First-principles data

crystal & functional & remark & result \\
\hline
10^20.3 cm⁻³ Be-doped GaSb from growth at 600 °C and anion share 1 & our DFT code (r²SCAN) & - & log10 of the holes per cm³ 20.30; acceptor level 0.00997 eV; log10 of the solubility per cm³ 20.58; supersaturation -0.199 eV \\
10^20.05 cm⁻³ Nb-doped WS$_2$ from growth at 1100 °C and anion share 0.5 & VASP (PBEsol with hybrid band edges) & - & log10 of the holes per cm³ 19.01; acceptor level 0.186 eV; log10 of the solubility per cm³ 20.40; supersaturation -0.326 eV \\
crystal of GaSb with zinc doping of 10^17.8 per cm³, thermally annealed at 400 °C following 400 °C growth at anion share 0.8 under hydrogen at 10^−1 bar & VASP (PBEsol with hybrid band edges) & - & log10 of the holes per cm³ 17.80; log10 of the compensating charge per cm³ 12.42; log10 of the solubility per cm³ 20.12; supersaturation -0.717 eV \\
4H-SiC grown at T = 2000 °C with anion share 0.8 and doped with Al to 10^17.9 cm^-3 & VASP (PBEsol) & - & log10 of the holes per cm³ 17.38; log10 of the compensating charge per cm³ 14.41; supersaturation -1.65 eV \\
SiGe alloy (Ge fraction: 5%, dopant: Al, doping level: 10^16.1/cm³, growth temperature: 700 °C) & VASP (PBEsol) & - & log10 of the holes per cm³ 16.42; supersaturation -0.541 eV \\
10^19.25 cm⁻³ Be-doped GaAs from growth at 900 °C and anion share 0.54 & HSE (33% exact exchange) defect energies in mass action & - & log10 of the holes per cm³ 19.25; log10 of the compensating charge per cm³ 14.81; log10 of the solubility per cm³ 20.22; supersaturation -0.466 eV \\
GaSe doped with arsenic (10^17.25 cm⁻³) and oxygen (10^16 cm⁻³) at a growth temperature of 710 °C and an anion share of 1 & VASP (PBEsol with hybrid band edges) & - & log10 of the holes per cm³ 15.24; acceptor level 0.265 eV; log10 of the compensating charge per cm³ 16.43; supersaturation -0.0975 eV \\
B-doped diamond (C) grown at 1700 °C with a dopant concentration of 10^19.65 cm⁻³ & VASP (PBEsol) & - & log10 of the holes per cm³ 18.68; supersaturation -0.613 eV \\
CuInSe2, doped with 10^16 cm⁻³ Be, grown at 950 °C with anion share 0.62 and copper share 1 & our DFT code (r²SCAN) & - & log10 of the holes per cm³ 20.82; acceptor level 0.0386 eV; supersaturation -1.16 eV \\
crystal of GaAs with magnesium doping of 10^19 per cm³, thermally annealed at 450 °C following 600 °C growth at anion share 0.5 under hydrogen at 10^−1 bar & VASP (PBEsol with hybrid band edges) & - & log10 of the holes per cm³ 18.60; log10 of the compensating charge per cm³ 18.34; supersaturation 0.277 eV \\
germanium grown at 650 °C with gallium and arsenic doping concentrations of 10^19.95 and 10^19.3 cm⁻³ & VASP (PBEsol with hybrid band edges) & - & log10 of the holes per cm³ 19.84; log10 of the solubility per cm³ 20.47; supersaturation -0.107 eV \\
CdTe with 50% ZnTe, doped with 10^18.2 cm⁻³ As, grown at 700 °C with anion share 0.1 & HSE (33% exact exchange) defect energies in mass action & - & log10 of the holes per cm³ 17.90; log10 of the compensating charge per cm³ 17.01; supersaturation -0.213 eV \\
GeSi alloy (Si fraction: 10%, dopant: Ga, doping level: 10^20.15/cm³, growth temperature: 600 °C) & VASP (PBEsol) & - & log10 of the holes per cm³ 20.15; acceptor level 0.0107 eV; log10 of the solubility per cm³ 20.73; supersaturation -0.368 eV \\
AlSb, doped with 10^19 cm⁻³ C, grown at 600 °C with anion share 0.5 and 10^−1 bar of hydrogen, annealed at 450 °C & VASP (PBEsol) & - & log10 of the holes per cm³ 19.00; log10 of the compensating charge per cm³ 13.58; supersaturation 1.02 eV \\
magnesium-doped CuAlO$_2$ containing 50 mol% CuGaO$_2$, with a dopant concentration of 10^20.7 cm⁻³, after growth in 10^−2 bar of hydrogen at 1100 °C, copper share 1 and anion share 0.8 followed by annealing at 600 °C & our DFT code (r²SCAN) & hydrogen from H2 or its compound with the anion, whichever gives it the lower chemical potential & log10 of the holes per cm³ 19.90; acceptor level 0.497 eV; log10 of the compensating charge per cm³ 15.04 \\
4H-SiC, doped with 10^16.2 cm⁻³ In, grown at 1400 °C with anion share 0.9 and 10^−4 bar of hydrogen, annealed at 1250 °C & VASP (PBEsol) & hydrogen from H2 or its compound with the anion, whichever gives it the lower chemical potential & log10 of the holes per cm³ 15.45; acceptor level 0.274 eV; log10 of the solubility per cm³ 12.29; supersaturation 1.30 eV \\
SnS grown at 650 °C with anion share 1, incorporating 50% SnSe and 10^19.6 silver atoms per cm³ & our DFT code (r²SCAN) & - & log10 of the holes per cm³ 20.34; log10 of the compensating charge per cm³ 15.86; supersaturation -0.0942 eV \\
GaP, doped with 10^18.5 cm⁻³ Be, grown at 800 °C with anion share 1 & our DFT code (r²SCAN) & - & log10 of the holes per cm³ 18.41; acceptor level 0.0392 eV; log10 of the compensating charge per cm³ 16.17; supersaturation -0.0957 eV \\
10^18.9 cm⁻³ Na-doped SnSe from growth at 400 °C and anion share 1 & HSE (33% exact exchange) defect energies in mass action & - & log10 of the holes per cm³ 18.95; supersaturation -0.0884 eV \\
crystal of SnS with sodium doping of 10^18.7 per cm³, thermally annealed at 250 °C following 370 °C growth at anion share 1 under hydrogen at 10^0 bar & VASP (PBEsol with hybrid band edges) & hydrogen from H2 or its compound with the anion, whichever gives it the lower chemical potential & log10 of the holes per cm³ 18.87; acceptor level 0.00140 eV; log10 of the solubility per cm³ 19.92; supersaturation -0.319 eV \\
10^19 cm⁻³ Be-doped BP from growth at 1100 °C and anion share 0.5 & VASP (PBEsol with hybrid band edges) & - & log10 of the holes per cm³ 18.76; log10 of the solubility per cm³ 18.90; supersaturation 0.0536 eV \\
ZnTe, doped with 10^19.7 cm⁻³ Li, grown at 900 °C with anion share 1 & HSE (33% exact exchange) defect energies in mass action & - & log10 of the holes per cm³ 19.43; log10 of the solubility per cm³ 20.25; supersaturation -0.102 eV \\
10^19.42 cm⁻³ P-doped ZnTe from growth at 1000 °C and anion share 0.45 & our DFT code (r²SCAN) & - & log10 of the holes per cm³ 19.42; log10 of the compensating charge per cm³ 13.31; supersaturation -0.433 eV \\
ZnTe incorporating 10% CdTe and 10^18 phosphorus atoms per cm³, grown at 650 °C with anion share 0 under a hydrogen pressure of 10^−1 bar and subsequently heat-treated at 400 °C & VASP (PBEsol) & - & log10 of the holes per cm³ 17.87; acceptor level 0.0452 eV; log10 of the compensating charge per cm³ 12.37; supersaturation -0.719 eV \\
GaSb grown at 700 °C with anion share 1, incorporating 10% AlSb and 10^18.5 zinc atoms per cm³ & VASP (PBEsol with hybrid band edges) & - & log10 of the holes per cm³ 18.50; log10 of the solubility per cm³ 20.48; supersaturation -0.893 eV \\
silicon grown at 900 °C with indium and antimony doping concentrations of 10^18 and 10^19.8 cm⁻³ & VASP (PBEsol) & - & log10 of the holes per cm³ 12.09; log10 of the compensating charge per cm³ 19.8; log10 of the solubility per cm³ 15.82; supersaturation 0.295 eV \\
GaAs grown at 900 °C with anion share 0.66, incorporating 6% AlAs and 10^19 zinc atoms per cm³ & our DFT code (r²SCAN) & - & log10 of the holes per cm³ 19.00; supersaturation -0.908 eV \\
magnesium-doped CuGaO$_2$ containing 15 mol% CuAlO$_2$, with a dopant concentration of 10^16.6 cm⁻³, after growth in 10^−1 bar of hydrogen at 450 °C, copper share 1 and anion share 1 followed by annealing at 450 °C & our DFT code (r²SCAN) & hydrogen from H2 or its compound with the anion, whichever gives it the lower chemical potential & log10 of the holes per cm³ 18.25; acceptor level 0.466 eV; supersaturation -0.881 eV \\
germanium containing 10^20.2 aluminum atoms per cm³ as grown in a 10^0 bar hydrogen ambient at 600 °C & VASP (PBEsol with hybrid band edges) & - & log10 of the holes per cm³ 20.20; acceptor level 0.00694 eV \\
silicon containing 10^17.3 Ga atoms/cm³ and 10^16 P atoms/cm³, heat-treated at 600 °C following growth in a 10^−4 bar hydrogen ambient at 1100 °C & VASP (PBEsol) & - & log10 of the holes per cm³ 17.24; acceptor level 0.0362 eV; log10 of the solubility per cm³ 20.22; supersaturation -1.04 eV \\
GaAs, doped with 10^19.91 cm⁻³ Zn, grown at 900 °C with anion share 0.45 and 10^−3 bar of hydrogen, annealed at 350 °C & VASP (PBEsol) & - & log10 of the holes per cm³ 19.91; acceptor level 0.0212 eV; log10 of the compensating charge per cm³ 14.54; supersaturation -0.450 eV \\
GaP, doped with 10^17 cm⁻³ Zn, grown at 900 °C with anion share 0 & HSE (33% exact exchange) defect energies in mass action & - & log10 of the holes per cm³ 16.97 \\